compound; symmetry; system; theory; remark; result; experiment
orthorhombic FeGe2LaPd; F222, #22; (001) biaxial strain, ε = -1.6%; PBEsol; -; "density of states within about 0.4 eV of the Fermi level 0.770 states/eV per atom; largest spin moment on one atom 2.070 μB; energy relative to the unstrained cell 4.698 meV/atom; mean in-plane stress, positive in tension -2.411 GPa"; -
TiTaC2; Fd-3m; -; PBEsol; -; "density of states within about 0.4 eV of the Fermi level 0.292 states/eV per atom; energy relative to the R-3m order 0.132 meV/atom"; -
monoclinic CoFe3Ni8; P2/m, #10; (010) biaxial strain, ε = +1.5%; PBE; -; "density of states within about 0.4 eV of the Fermi level 0.745 states/eV per atom; spin polarisation near the Fermi level -53.30 %; largest spin moment on one atom 2.867 μB"; -
orthorhombic ordered Ta0.5Nb0.5N; Pmm2, #25; -; PBE; -; density of states within about 0.4 eV of the Fermi level 0.089 states/eV per atom; -
cubic NiPdRh4S8; F-43m, #216; (001) biaxial strain, ε = +2.4%; PBE; -; "density of states within about 0.4 eV of the Fermi level 0.633 states/eV per atom; energy relative to the unstrained cell 7.553 meV/atom; mean in-plane stress, positive in tension 2.811 GPa"; -
hexagonal ordered Ta0.5Nb0.5WSe4; P-6m2, #187; -1.5% [11-20] uniaxial strain, lateral dimensions fixed; PBE+D3(BJ); -; "density of states within about 0.4 eV of the Fermi level 0.380 states/eV per atom; energy relative to the unstrained cell 2.766 meV/atom; uniaxial stress, positive in tension -2.752 GPa"; -
monoclinic ordered W0.75Mo0.25Se0.75Te1.25; Pm, #6; +0.8% axial strain in the [010] direction; LDA; -; density of states within about 0.4 eV of the Fermi level 0.292 states/eV per atom; -
trigonal Mo2ReS8Ti; P3m1, #156; -; RPBE; doubtful; "density of states within about 0.4 eV of the Fermi level 0.294 states/eV per atom; spin polarisation near the Fermi level 18.33 %"; -
hexagonal CoRh; P6_3/mmc, #194; -; r2SCAN; -; "density of states within about 0.4 eV of the Fermi level 0.893 states/eV per atom; spin polarisation near the Fermi level -46.78 %; largest spin moment on one atom 2.114 μB"; -
monoclinic Al4MoTi; P2/c, #13; -; LDA; -; density of states within about 0.4 eV of the Fermi level 0.659 states/eV per atom; -
monoclinic Al3CuIn2O8; Cm, #8; -; LDA; -; density of states within about 0.4 eV of the Fermi level 0.101 states/eV per atom; -
CuAu-I-type MnPt; -; -; r2SCAN; doubtful: the run may have ended in a false, metastable or unconverged electronic or spin state; "density of states within about 0.4 eV of the Fermi level 0.356 states/eV per atom; largest spin moment on one atom 3.892 μB"; ordered moment 4.3 μB (for Mn, atomically ordered)
FeRu; Pm-3m; +2% biaxial strain in the (001) plane, other dimensions held; PBEsol; -; "density of states within about 0.4 eV of the Fermi level 0.999 states/eV per atom; largest spin moment on one atom 2.539 μB; energy relative to the unstrained cell 14.00 meV/atom; mean in-plane stress, positive in tension 9.284 GPa"; -
tetragonal InLiO; P4/mmm, #123; -; revPBE+D3(BJ); -; density of states within about 0.4 eV of the Fermi level 0.155 states/eV per atom; -
trigonal Mo2NbS8Ti; P3m1, #156; (0001) biaxial strain, ε = -1%; PBE+D3(BJ); -; "density of states within about 0.4 eV of the Fermi level 0.292 states/eV per atom; energy relative to the unstrained cell 3.201 meV/atom; mean in-plane stress, positive in tension -2.610 GPa"; -
monoclinic ordered W0.5Mo1.5N; C2/m, #12; -; PBE; -; density of states within about 0.4 eV of the Fermi level 0.576 states/eV per atom; -
Cu6S4SeTe; P3m1; -; PBEsol; -; density of states within about 0.4 eV of the Fermi level 0.725 states/eV per atom; -
trigonal C5PbSi5Sn; P3m1, #156; at a pressure of 1 GPa; r2SCAN; doubtful; density of states within about 0.4 eV of the Fermi level 0.117 states/eV per atom; -
monoclinic Au6BiIn4Sn; C2/m, #12; (010) biaxial strain, ε = -1.2%; r2SCAN; -; density of states within about 0.4 eV of the Fermi level 0.376 states/eV per atom; -
trigonal PbSi11; P3m1, #156; -; GFN1-xTB (tight binding); -; density of states within about 0.4 eV of the Fermi level 0.194 states/eV per atom; -
monoclinic ordered Hf0.5Ti0.5WO4; P2/m, #10; (001) biaxial strain, ε = +2.4%; PBE; -; density of states within about 0.4 eV of the Fermi level 0.590 states/eV per atom; -
W2Sn2S5Te3; P3m1; -1% biaxial strain in the (0001) plane; r²SCAN+D3(BJ); -; "density of states within about 0.4 eV of the Fermi level 0.226 states/eV per atom; energy relative to the unstrained cell 2.560 meV/atom; mean in-plane stress, positive in tension -1.769 GPa"; -
trigonal Pt3Se10Ti2; P-3m1, #164; -; vdW-DF-C09; -; density of states within about 0.4 eV of the Fermi level 0.299 states/eV per atom; -
monoclinic Ni6Pt; C2/m, #12; ferromagnetic order; PBEsol; -; "density of states within about 0.4 eV of the Fermi level 1.524 states/eV per atom; spin polarisation near the Fermi level -59.13 %; largest spin moment on one atom 0.663 μB"; -
monoclinic ordered WReS2Te0.5Se1.5; Pm, #6; at a pressure of 1 GPa; PBE; -; density of states within about 0.4 eV of the Fermi level 0.387 states/eV per atom; -
hexagonal CHfMoN; P-6, #174; at a pressure of 8 GPa; r2SCAN; -; density of states within about 0.4 eV of the Fermi level 0.285 states/eV per atom; -
HfTi5N6; C2/m; +1.6% uniaxial strain along [100]; PBEsol; -; "density of states within about 0.4 eV of the Fermi level 0.401 states/eV per atom; energy relative to the unstrained cell 3.308 meV/atom; uniaxial stress, positive in tension 7.080 GPa"; -
orthorhombic NbS8W3; Pmm2, #25; -; rev-vdW-DF2; -; density of states within about 0.4 eV of the Fermi level 0.234 states/eV per atom; -
tetragonal AuIn3; P4_2/mnm, #136; -; PBE; -; density of states within about 0.4 eV of the Fermi level 0.413 states/eV per atom; -
monoclinic ordered Zr0.5Ti0.5SnSe4; P2/m, #10; -; PBE; -; density of states within about 0.4 eV of the Fermi level 0.308 states/eV per atom; -
orthorhombic GeNbSi3Ti; C222, #21; -; PBEsol; -; density of states within about 0.4 eV of the Fermi level 0.291 states/eV per atom; -
orthorhombic Ge8Pb3Si5; Pmm2, #25; keeping the Sn3Si5Ge8 lattice; PBE; -; density of states within about 0.4 eV of the Fermi level 0.128 states/eV per atom; -